1. Cd4Zn2SSe5 (P3m1): r2SCAN (remark: without LO-TO splitting) highest phonon wavenumber at q = 0 (without LO–TO splitting) 312 cm^-1